DFT results

RuIr (Pmma) / HISS / density of states within about 0.2 eV of the Fermi level 0.686 states/eV per atom / mean Fermi velocity 6.382 10⁵ m/s